* Rh (rhodium) (Fm-3m), unsupported (111) film with a thickness of 0.88 nm, made, 4 atomic layers, 300 K, current along [10-1]: PBEsol on rescaled r²SCAN geometries (remark: not checked against measurements) G_ball/W 21.7 G₀/nm, conductance per unit cross-section in the ballistic limit 1.92 ×10¹⁵ S/m², bulk-normalized ballistic conductance per area 0.827, conductivity relative to bulk at the same constant relaxation time 0.704
* Ir (iridium) (Fm-3m), unsupported (110) film with a thickness of 0.95 nm, made, 7 atomic layers, 300 K, current along [001]: r²SCAN (remark: not checked against measurements) ballistic electrical conductance per unit width with a rigid -0.2 eV shift of the Fermi level 18.0 G₀/nm, ballistic electrical conductance per unit width with a rigid -0.1 eV shift of the Fermi level 17.9 G₀/nm, ballistic electrical conductance per unit width with a rigid +0.1 eV shift of the Fermi level 14.7 G₀/nm, ballistic electrical conductance per unit width with a rigid +0.2 eV shift of the Fermi level 14.3 G₀/nm
* CuAl2 (copper dialuminide) (I4/mcm), unsupported (101) film with a thickness of 3 nm, made, 48 atomic layers, both faces Al-terminated and cut 0.34 Å above the next Cu layer, 300 K, current along [010]: RPBE on rescaled r²SCAN geometries (remark: not checked against measurements) ballistic electrical conductance per unit width with a rigid -0.2 eV shift of the Fermi level 23.5 G₀/nm, ballistic electrical conductance per unit width with a rigid -0.1 eV shift of the Fermi level 24.2 G₀/nm, ballistic electrical conductance per unit width with a rigid +0.1 eV shift of the Fermi level 22.7 G₀/nm, ballistic electrical conductance per unit width with a rigid +0.2 eV shift of the Fermi level 23.1 G₀/nm
* Pt (Fm-3m), free-standing 3.05 nm thick (110) film, 22 atomic layers, 300 K, current along [1-10]: GGA-PBEsol (remark: not checked against measurements) ballistic electrical conductance per unit width with a rigid -0.2 eV shift of the Fermi level 70.8 G₀/nm, ballistic electrical conductance per unit width with a rigid -0.1 eV shift of the Fermi level 76.2 G₀/nm, ballistic electrical conductance per unit width with a rigid +0.1 eV shift of the Fermi level 65.6 G₀/nm, ballistic electrical conductance per unit width with a rigid +0.2 eV shift of the Fermi level 55.0 G₀/nm
* Ru (P63/mmc), free-standing 0.27 nm thick (11-20) film, 2 atomic layers, 300 K, current along [0001]: RPBE on rescaled r²SCAN geometries (remark: not checked against measurements; functionals differ widely on its moments) ballistic electrical conductance per unit width with a rigid -0.2 eV shift of the Fermi level 3.87 G₀/nm, ballistic electrical conductance per unit width with a rigid -0.1 eV shift of the Fermi level 3.67 G₀/nm, ballistic electrical conductance per unit width with a rigid +0.1 eV shift of the Fermi level 3.47 G₀/nm, ballistic electrical conductance per unit width with a rigid +0.2 eV shift of the Fermi level 3.47 G₀/nm
* Mo (molybdenum) (Im-3m), unsupported (100) film with a thickness of 0.63 nm, made, 4 atomic layers, with 10.1 Cl atoms/nm² adsorbed in an ordered layer on the top face, 300 K, current along [001]: r²SCAN (remark: not checked against measurements; the adsorbed atoms are so close that they probably repel and overlap) G_ball/W 5.05 G₀/nm, conductance per unit cross-section in the ballistic limit 0.620 ×10¹⁵ S/m², bulk-normalized ballistic conductance per area 0.504, conductivity relative to bulk at the same constant relaxation time 0.293
* RhAl (rhodium aluminide) (Pm-3m), unsupported (100) film with a thickness of 1.04 nm, made, 7 atomic layers, both faces Al-terminated, 300 K, current along [010]: RPBE on rescaled r²SCAN geometries (remark: not checked against measurements; the relaxation wasn't fully converged; functionals differ widely on its moments) ballistic electrical conductance per unit width with a rigid -0.2 eV shift of the Fermi level 7.32 G₀/nm, ballistic electrical conductance per unit width with a rigid -0.1 eV shift of the Fermi level 8.86 G₀/nm, ballistic electrical conductance per unit width with a rigid +0.1 eV shift of the Fermi level 12.3 G₀/nm, ballistic electrical conductance per unit width with a rigid +0.2 eV shift of the Fermi level 13.3 G₀/nm
* Cu (copper) (Fm-3m), unsupported (100) film with a thickness of 0.72 nm, made, 4 atomic layers, with 7.8 H atoms/nm² adsorbed in an ordered layer on the top face, 300 K, current along [001]: RPBE on rescaled r²SCAN geometries (remark: not checked against measurements) ballistic electrical conductance per unit width with a rigid -0.2 eV shift of the Fermi level 6.62 G₀/nm, ballistic electrical conductance per unit width with a rigid -0.1 eV shift of the Fermi level 5.52 G₀/nm, ballistic electrical conductance per unit width with a rigid +0.1 eV shift of the Fermi level 5.67 G₀/nm, ballistic electrical conductance per unit width with a rigid +0.2 eV shift of the Fermi level 5.71 G₀/nm
* TiSi2 (titanium disilicide) (Cmcm), unsupported (001) film with a thickness of 0.53 nm, made, 3 atomic layers, 300 K, current along [100]: r²SCAN (remark: not checked against measurements) ballistic electrical conductance per unit width with a rigid -0.2 eV shift of the Fermi level 5.63 G₀/nm, ballistic electrical conductance per unit width with a rigid -0.1 eV shift of the Fermi level 5.89 G₀/nm, ballistic electrical conductance per unit width with a rigid +0.1 eV shift of the Fermi level 5.87 G₀/nm, ballistic electrical conductance per unit width with a rigid +0.2 eV shift of the Fermi level 5.85 G₀/nm
* Al3Ti (titanium trialuminide) (I4/mmm), unsupported (001) film with a thickness of 1.93 nm, made, D022 structure, 9 atomic layers, both faces Al-terminated, 300 K, current along [110]: r²SCAN (remark: not checked against measurements) G_ball/W 8.02 G₀/nm, conductance per unit cross-section in the ballistic limit 0.323 ×10¹⁵ S/m², bulk-normalized ballistic conductance per area 0.653, conductivity relative to bulk at the same constant relaxation time 0.499
* Mo3Al (Pm-3n), unsupported (100) film with a thickness of 0.93 nm, made, 7 atomic layers, both faces Al/Mo-terminated, 300 K, current along the less conductive in-plane <100> axis: r²SCAN (remark: not checked against measurements) G_ball/W 7.70 G₀/nm, conductance per unit cross-section in the ballistic limit 0.643 ×10¹⁵ S/m², bulk-normalized ballistic conductance per area 1.12, conductivity relative to bulk at the same constant relaxation time 0.964
* MoSi2 (molybdenum disilicide) (I4/mmm), unsupported (110) film with a thickness of 0.23 nm, made, 1 atomic layer, 300 K, current along [1-1-1]: RPBE on rescaled r²SCAN geometries (remark: not checked against measurements) ballistic electrical conductance per unit width with a rigid -0.2 eV shift of the Fermi level 4.48 G₀/nm, ballistic electrical conductance per unit width with a rigid -0.1 eV shift of the Fermi level 4.84 G₀/nm, ballistic electrical conductance per unit width with a rigid +0.1 eV shift of the Fermi level 5.35 G₀/nm, ballistic electrical conductance per unit width with a rigid +0.2 eV shift of the Fermi level 5.20 G₀/nm
* CoAl (cobalt aluminide) (Pm-3m), unsupported (110) film with a thickness of 1.2 nm, made, 6 atomic layers, with 8.9 H atoms/nm² adsorbed in an ordered layer on the top face, 300 K, current along [001]: r²SCAN on rescaled PBEsol geometries (remark: not checked against measurements) ballistic electrical conductance per unit width with a rigid -0.2 eV shift of the Fermi level 10.7 G₀/nm, ballistic electrical conductance per unit width with a rigid -0.1 eV shift of the Fermi level 10.9 G₀/nm, ballistic electrical conductance per unit width with a rigid +0.1 eV shift of the Fermi level 7.73 G₀/nm, ballistic electrical conductance per unit width with a rigid +0.2 eV shift of the Fermi level 7.57 G₀/nm
* NiAl (Pm-3m), free-standing 1.82 nm thick (110) film, 9 atomic layers, with 8.6 H atoms/nm² adsorbed in an ordered layer on the top face, 300 K, current along [001]: RPBE on rescaled r²SCAN geometries (remark: not checked against measurements) G_ball/W 18.9 G₀/nm, conductance per unit cross-section in the ballistic limit 0.789 ×10¹⁵ S/m², bulk-normalized ballistic conductance per area 0.817, conductivity relative to bulk at the same constant relaxation time 0.636, fraction of the adsorbate-free film's ballistic conductance along the same lattice direction 0.813
* NiSi (Pnma), free-standing 0.77 nm thick (100) film, 12 atomic layers, both faces Si-terminated and cut 0.87 Å above the next Ni layer, with 5.4 H atoms/nm² adsorbed in an ordered layer on the top face, 300 K, current along [010]: RPBE on rescaled r²SCAN geometries (remark: not checked against measurements) ballistic electrical conductance per unit width with a rigid -0.2 eV shift of the Fermi level 6.39 G₀/nm, ballistic electrical conductance per unit width with a rigid -0.1 eV shift of the Fermi level 6.31 G₀/nm, ballistic electrical conductance per unit width with a rigid +0.1 eV shift of the Fermi level 5.15 G₀/nm, ballistic electrical conductance per unit width with a rigid +0.2 eV shift of the Fermi level 3.78 G₀/nm
* RuAl (ruthenium aluminide) (Pm-3m), unsupported (110) film with a thickness of 2.95 nm, made, 14 atomic layers, with 7.9 N atoms/nm² adsorbed in an ordered layer on the top face, 300 K, current along [001]: RPBE on rescaled r²SCAN geometries (remark: not checked against measurements; functionals differ widely on its moments) ballistic electrical conductance per unit width with a rigid -0.2 eV shift of the Fermi level 43.5 G₀/nm, ballistic electrical conductance per unit width with a rigid -0.1 eV shift of the Fermi level 44.0 G₀/nm, ballistic electrical conductance per unit width with a rigid +0.1 eV shift of the Fermi level 36.7 G₀/nm, ballistic electrical conductance per unit width with a rigid +0.2 eV shift of the Fermi level 32.1 G₀/nm
* Au (gold) (Fm-3m), unsupported (111) film with a thickness of 0.24 nm, made, 1 atomic layer, 300 K, current along [1-21]: r²SCAN (remark: not checked against measurements) ballistic electrical conductance per unit width with a rigid -0.2 eV shift of the Fermi level 2.74 G₀/nm, ballistic electrical conductance per unit width with a rigid -0.1 eV shift of the Fermi level 2.80 G₀/nm, ballistic electrical conductance per unit width with a rigid +0.1 eV shift of the Fermi level 2.86 G₀/nm, ballistic electrical conductance per unit width with a rigid +0.2 eV shift of the Fermi level 2.89 G₀/nm
* Ta (tantalum) (Im-3m), unsupported (111) film with a thickness of 0.48 nm, made, 5 atomic layers, 300 K, current along [1-21]: PBEsol + non-self-consistent spin-orbit coupling on rescaled r²SCAN geometries (remark: not checked against measurements; functionals differ widely on its moments) G_ball/W 4.11 G₀/nm, conductance per unit cross-section in the ballistic limit 0.672 ×10¹⁵ S/m², bulk-normalized ballistic conductance per area 0.369, conductivity relative to bulk at the same constant relaxation time 0.210
* MoP (P-6m2), free-standing 0.8 nm thick (0001) film, 5 atomic layers, both faces Mo-terminated, with 5.5 F atoms/nm² adsorbed in an ordered layer on the top face, 300 K, current along [11-20]: r²SCAN (remark: not checked against measurements) G_ball/W 5.96 G₀/nm, conductance per unit cross-section in the ballistic limit 0.580 ×10¹⁵ S/m², bulk-normalized ballistic conductance per area 0.968, conductivity relative to bulk at the same constant relaxation time 0.377
* NbP (I41md), free-standing 1.09 nm thick (112) film, 10 atomic layers, unlike faces with the top one Nb-terminated, 300 K, current along [1-10]: r²SCAN (remark: not checked against measurements; magnetic here, unlike the bulk, perhaps spuriously; functionals differ widely on its moments) G_ball/W 2.44 G₀/nm, conductance per unit cross-section in the ballistic limit 0.173 ×10¹⁵ S/m², bulk-normalized ballistic conductance per area 2.61, conductivity relative to bulk at the same constant relaxation time 0.746, majority-spin ballistic conductance fraction G_maj/(G_maj + G_min) 61 %
* VSi2 (vanadium disilicide) (P6222), unsupported (10-10) film with a thickness of 0.74 nm, made, 11 atomic layers, both faces Si-terminated and cut 0.64 Å above the next Si layer, 300 K, current along [1-210]: PBEsol on rescaled r²SCAN geometries (remark: not checked against measurements) G_ball/W 2.53 G₀/nm, conductance per unit cross-section in the ballistic limit 0.264 ×10¹⁵ S/m², bulk-normalized ballistic conductance per area 0.615, conductivity relative to bulk at the same constant relaxation time 0.514
* Al (aluminum) (Fm-3m), unsupported (111) film with a thickness of 0.69 nm, made, 3 atomic layers, with 7.3 O atoms/nm² adsorbed in an ordered layer on the top face, 300 K, current along [10-1]: r²SCAN (remark: not checked against measurements) ballistic electrical conductance per unit width with a rigid -0.2 eV shift of the Fermi level 5.97 G₀/nm, ballistic electrical conductance per unit width with a rigid -0.1 eV shift of the Fermi level 5.99 G₀/nm, ballistic electrical conductance per unit width with a rigid +0.1 eV shift of the Fermi level 5.24 G₀/nm, ballistic electrical conductance per unit width with a rigid +0.2 eV shift of the Fermi level 4.73 G₀/nm
* CoSi2 (cobalt disilicide) (Fm-3m), unsupported (111) film with a thickness of 1.84 nm, made, 18 atomic layers, both faces Si-terminated and cut 0.77 Å above the next Co layer, with 8.2 O atoms/nm² adsorbed in an ordered layer on the top face, 300 K, current along [1-21]: PBEsol on rescaled r²SCAN geometries (remark: not checked against measurements) G_ball/W 17.5 G₀/nm, conductance per unit cross-section in the ballistic limit 0.737 ×10¹⁵ S/m², bulk-normalized ballistic conductance per area 0.900, conductivity relative to bulk at the same constant relaxation time 0.672, fraction of the adsorbate-free film's ballistic conductance along the same lattice direction 0.908
* Co (cobalt) (P63/mmc), unsupported (10-10) film with a thickness of 0.64 nm, made, 6 atomic layers, both faces Co-terminated and cut 0.71 Å above the next layer, 300 K, current along [0001]: r²SCAN on rescaled PBEsol geometries (remark: not checked against measurements) G_ball/W 7.60 G₀/nm, conductance per unit cross-section in the ballistic limit 0.915 ×10¹⁵ S/m², bulk-normalized ballistic conductance per area 0.670, conductivity relative to bulk at the same constant relaxation time 0.722, majority-spin ballistic conductance fraction G_maj/(G_maj + G_min) 52 %